Calculated properties

Ge(111) with one H bonded to every outermost Ge atom, etch step (*Ge)SiI3 + I(g) → *Ge• + SiI4(g) (I• breaking the last Si-Ge back bond, from the Si side), cell area 1.25 nm² by r2SCAN+rVV10 (remark: its electronic state is in doubt; without the halogen atom's spin-orbit coupling) -> zero-point correction to the reaction energy (from the separated reactants to the separated products) -0.01 eV
elementary step SiCl4* → SiCl3* + Cl* on NiSi2(111) (Si termination) with CH3 pre-adsorbed at 3.5 per nm², A = 1.15 nm² by harmonic transition-state theory on rev-vdW-DF2 (remark: this method missed its lab check on clean surfaces' barriers; the saddle is mainly another motion than the bond's breaking) -> log10 of the forward rate constant in s⁻¹ (200 °C) 2.9, log10 of the forward rate constant in s⁻¹ (300 °C) 4.6, log10 of the forward rate constant in s⁻¹ (400 °C) 5.7, log10 of the backward rate constant in s⁻¹ (300 °C, per site at unit coverages) -2.9, log10 of the reaction probability per collision from the gas (300 °C, if the layer doesn't block it) -7.7
ZB AlN containing 25% beryllium and 25% hafnium (cation basis), fully relaxed, single Al24Be12Hf12N48 SQS by r2SCAN meta-GGA (remark: not checked against measurements) -> lattice constant a 4.436 Å
monoclinic hafnium(IV) oxide in P21/c, Nb_Hf-V_O associate, charge +1, on the O site with 4 Hf at 2.14 to 2.25 Å, atom: Nb with 6 O at 1.93 to 2.25 Å, part of the defect by r2SCAN meta-GGA (remark: the vacancy's electrons may be shared out unevenly) -> Bader charge of Nb (ground state) 2.08 e
atomic I adsorbed on Rh(111) precovered with 1.9 (MeCp) per nm², 1.57 nm² cell by rev-vdW-DF2 -> shortest bond from adsorbate I to surface Rh 2.70 Å
a single Cu adatom on Ta(110) with Mg in a quarter of its top layer by transition-state theory on r2SCAN+rVV10 (remark: not checked against measurements; the added element's arrangement is assumed; the prefactor is assumed, and may be tenfold off) -> rate per path of exchange with a surface atom (25 °C) 2.8e-05 s⁻¹, rate per path of exchange with a surface atom (100 °C) 0.072 s⁻¹, rate per path of exchange with a surface atom (250 °C) 560 s⁻¹, rate per path of exchange with a surface atom (400 °C) 81000 s⁻¹
4H-SiC(000-1), with one H on each top C atom, etch step H(g) → H (on the site's own C), with the surface's Si-C (the named bond) parted, which frees CH4 (the first reaction of H• near the C-Si back bond of (*Si)CH3; once the site has reacted with 2 H2), 0.98 nm² cell by rev-vdW-DF2//r2SCAN+rVV10 (remark: r2SCAN+rVV10 missed its lab check on barriers; another bond may react more easily; on the hexagonally stacked one of this polytype's two terraces; semilocal DFT tends to lower or remove radicals' barriers) -> activation barrier (from the adsorbed state) 0.16 eV, transition-state energy (relative to the separated reactants) 0.05 eV, reverse barrier 2.90 eV, overall barrier (largest rise from any state to a later one) 0.16 eV
wurtzite ZnO in P63mc, Tc on Zn's site, charge +2, spin 1/2, about Cs symmetry, nucleus: Tc with 5 O at 1.84 to 2.15 Å, part of the defect and with the most spin by DD-PBE0 on HSE06 geometries (remark: transition-metal guests' couplings missed their lab check; the ground state is unsure; the orbital term is left out, and may be large) -> isotropic ⁹⁹Tc hyperfine coupling a -346 MHz, axial ⁹⁹Tc hyperfine coupling b (A∥ = a + 2b) -133 MHz
HfO2/SiO2 (IL)/Si(110), Hf atom (bonded to 6 O at 1.86 to 2.57 Å; 2.5 Å from the defect's centre; 2.2 Å into the amorphous HfO2 from the SiO2/HfO2 interface nearest the channel's lower face) at interstitial H (charge +1; 1.2 Å into the amorphous HfO2 from the SiO2/HfO2 interface nearest the channel's lower face) in a stack by r2SCAN ΔSCF on HSE06 geometries (remark: atoms' shifts narrowly missed their lab check; one small model of the interface; without the defect, a final state kept from drawing electrons into an empty level; a final state kept from drawing electrons into an empty level; the frozen core made Hf's shifts 21% too large in test molecules) -> core-level Hf 4f binding-energy shift (relative to the same atom without the defect) 0.46 eV
reaction Al(C2H5)2Cl* → Al(C2H5)2* + Cl* on η2-CuAl(001) by non-spin-polarized r2SCAN+rVV10//rev-vdW-DF2 (remark: the same calculation in rev-vdW-DF2 missed its lab check; these minima needn't be the lowest) -> forward barrier from the local minimum just before the transition state 0.736 eV, reverse barrier from the local minimum just after the transition state 0.155 eV
hafnium(IV) carbide in Fm-3m, Fe_C by r2SCAN meta-GGA -> Bader charge of Fe -0.76 e, magnetic moment of Fe 2.46 μB, relaxation volume 12.0 Å³, shortest Fe-Hf distance 2.52 Å
(10-10)-oriented beryllium monoxide surface in P63mc, O atom 0.64 Å beneath the outermost atom of a 18.7 Å wurtzite slab, cleaved across a 1.56 Å interplanar gap to expose Be and O on each face and relaxed with 1×1 periodicity by r2SCAN meta-GGA -> outward displacement from the bulk site 0.09 Å, lateral displacement from the bulk site 0.37 Å, Bader charge -1.74 e, shortest O-Be distance 1.564 Å
gallium monoarsenide in F-43m, H interstitial at the perfect screw (0°) dislocation, Burgers vector 1/2⟨110⟩, line along ⟨110⟩, core structure: glide set, reconstructed with a double period, one defect per 16.0 Å of line by HSE06 on r2SCAN geometries (remark: not checked against measurements) -> most stable charge state (at the core, Fermi level at mid-gap) 1 e, most stable charge state (in the bulk, Fermi level at mid-gap) 1 e, transition level above the bulk valence band (+1/-1, at the core) 0.84 eV, transition level above the bulk valence band (+1/-1, in the bulk) 0.92 eV
N2H4 adsorbed on Ru(0001) precovered with 2.0 tmm per nm², 1.02 nm² cell, tmm: trimethylenemethane by optB88-vdW//rev-vdW-DF2 (remark: the same calculation in rev-vdW-DF2 missed its lab check on clean surfaces) -> adsorption energy (negative if bound) -1.30 eV, change in adsorption energy from the clean surface (positive if weaker) 0.38 eV
SiO2(101) (α-cristobalite, 4.9 single silanols/nm²), band of the bend of OH bonded to Si (the 2nd highest in wavenumber of 4 such; one mode per cell) at the reacting site after the step O-H* + Si(nPr)(OMe)3 → O-Si(nPr)(OMe)2* + MeOH, simulation cell of 1.6 nm² by r2SCAN+rVV10 (remark: not checked against measurements; the product may have lower forms) -> infrared intensity (per cell, field normal to the surface) 5.7 km/mol
ordered In0.5Al0.5P in P-4m2, Mo_i by G0W0 from r2SCAN + r2SCAN relaxation energies (remark: a lower state may be missing; less sure for a partly filled d or f shell; not converged with the cell's size; not checked against measurements) -> transition level above valence band (+1/0) 1.25 eV